Crystal  Space group  Case  Theory  Remark  Result
intermetallic Hf3ZrRu4Co16  P-43m, no. 215  -  PET-OMat-S (machine-learned potential)  -  G_H 72.07 GPa; VRH Young's modulus 192.3 GPa; maximum zone-centre phonon frequency ω_max of the modelled cell 348.5 cm^-1; ΔE_mix vs. F-43m ZrRuCo4 and F-43m HfRuCo4 -0.148 meV atom⁻¹; isotropic Poisson ratio (VRH) 0.334; polycrystalline longitudinal sound velocity 5.223 km s⁻¹
Ti4BiN2S  P-6m2, no. 187  neutral Ti-on-Bi antisite defect, pure-element reservoirs, 32-atom supercell  PET-OMat-S (machine-learned potential)  -  formation energy -0.34 eV
Li2CuSn2  -  (001) film, about 10 Å thick, with Ag for the outermost Li  PBEsol  -  vacuum work function 4.51 eV
gallium monoxide  Immm, no. 71  (010) slab, 6.0 Å thin film  r²SCAN+D3(BJ)  -  electron affinity 2.89 eV
HfZr4N  P-1  (110) surface, 7.4 Å film  HSE06  -  vacuum work function 3.57 eV
Mg3Zr2Ga3  Pmmm  Ag substituting for Mg (site 1 of 3), 1 in 12  HSE06  -  substitution energy E_sub -0.16 eV
Bi6Cu2SiGeSe14  P3, no. 143  -  MACE-MPA-0 (machine-learned potential)  -  formation energy -0.32 eV per atom
TiCu2Al  Fm-3m  Cd substituting for Al, 1 in 8  BEEF-vdW  -  substitution energy E_sub 1.00 eV
intermetallic LiBaBi  P4/nmm, no. 129  (100) slab, 7.5 Å thin film  PBEsol  -  γ_surf 0.61 J/m2
PoSbBr  P3m1, no. 156  -  LDA  -  c44 22.86 GPa; isotropic Poisson ratio (VRH) 0.276
lithium hexahydridoplatinate(IV)  Fm-3m, no. 225  Bi-for-Pt substitution, 1-in-8 replacement  r2SCAN  -  cell parameter a 6.806 angstrom; average distance from the dopant site to its 6 nearest neighbors 1.955 angstrom; ΔV_atom/V_atom 5.214 %
Zn2Sn2NAs3  C2, no. 5  P-for-As substitution (site 1 of 2), 1-in-12 replacement  HSE12  -  calculated widest band gap in the vicinity of the Fermi level 0.647 eV; calculated energy of the lowest unoccupied state relative to the highest occupied state 0.647 eV
GeSi3C3Sn  Amm2, no. 38  -  HSE06  -  density of states N(E) averaged over approximately E_F ± 0.2 eV 0.066 states/eV per atom
intermetallic TiRh  -  (001) slab, ≈8-Å-thick layer  r2SCAN  -  density of states N(E) averaged over approximately E_F ± 0.2 eV 0.737 states/eV per atom
iron aluminum silicide (Fe2AlSi)  P4/mmm, no. 123  (110) slab, 3.9 Å thin film  PBEsol  -  calculated electronic band gap 0.00 eV
intermetallic NbPt  -  (100) slab, approx. thickness 9 Å, Ti instead of the outermost Nb  PBEsol+SOC  -  calculated electronic band gap 0.00 eV
YAgIn5  P4/mmm  -  r²SCAN+SOC  -  density of states N(E) averaged over approximately E_F ± 0.4 eV 0.390 states/eV per atom
ZnIn2GeN4  I-42m  -  LDA  doubtful: it includes the strain energy of another functional's geometry  formation energy -0.34 eV per atom
intermetallic TiPd2  -  (001) slab, approx. thickness 9 Å, Co instead of the outermost Pd  r2SCAN  doubtful  density of states N(E) averaged over approximately E_F ± 0.2 eV 0.588 states/eV per atom; spin polarisation in the vicinity of the Fermi level -11.36 %; largest atomic spin magnetic moment 1.559 Bohr magnetons
alpha-zinc orthovanadate  -  Re-for-Zn substitution (site 2 of 2), 1-in-6 replacement  PBEsol  -  M_tot per cell 1 Bohr magnetons; largest atomic spin magnetic moment 0.665 Bohr magnetons
intermetallic Mg8Rh2Au  C2/m, no. 12  -  LDA  doubtful: it includes the strain energy of another functional's geometry  formation energy -0.36 eV per atom
manganese cobalt selenide (MnCoSe2)  P-4m2, no. 115  two-dimensional crystal, 2-layer stack  r²SCAN+rVV10  -  net spin moment 1.49 μB/atom
Sn3Ge5Si4  Cm, no. 8  -  HSE06  -  calculated energy of the lowest unoccupied state relative to the highest occupied state 0.157 eV
Zr2Se3Te  C2/m, no. 12  neutral vacant Se site (site 3 of 3), calculated in a cell of 36 atoms  rVV10  -  density of states N(E) averaged over approximately E_F ± 0.4 eV 0.384 states/eV per atom
magnesium yttrium telluride (MgY2Te4)  I41/amd, no. 141  -  WC  -  calculated widest band gap in the vicinity of the Fermi level 0.477 eV; calculated energy of the lowest unoccupied state relative to the highest occupied state 0.477 eV
lithium gold hydride (LiAuH2)  R-3m, no. 166  -  PBEsol  without LO-TO splitting  highest optical phonon frequency at Γ 2000 cm^-1
Rb3K2AgSb2  R-3m  neutral Rb vacancy (next to 6 K, 2 Rb and 6 Sb), 32-atom cell  PBEsol  -  calculated widest band gap in the vicinity of the Fermi level 0.845 eV; calculated energy of the lowest unoccupied state relative to the highest occupied state 0.000 eV
In2Ga2PAs3  C2, no. 5  -  PBEsol  -  calculated widest band gap in the vicinity of the Fermi level 0.218 eV; calculated energy of the lowest unoccupied state relative to the highest occupied state 0.218 eV
Mg2NiO3  P-3m1  (11-20) surface, 8.9 Å film  HSE06  -  calculated electronic band gap 2.78 eV
magnesium vanadium sulfide (MgV4S8)  F-43m, no. 216  (001) slab, 14.6 Å thin film  PBEsol  -  average nearest-neighbor distance 2.325 angstrom; slab thickness d between the centres of the outermost atoms 12.77 angstrom; minimum nearest-neighbour distance 2.203 angstrom
Ti4AuAsN2  P-6m2, no. 187  P-for-As substitution, 1-in-4 replacement  HSE06  -  density of states N(E) averaged over approximately E_F ± 0.4 eV 0.322 states/eV per atom
intermetallic LaPdAuSn2  P4/nmm, no. 129  (100) slab, 6.9 Å thin film  r2SCAN  -  average nearest-neighbor distance 2.810 angstrom; slab thickness d between the centres of the outermost atoms 5.216 angstrom; minimum nearest-neighbour distance 2.618 angstrom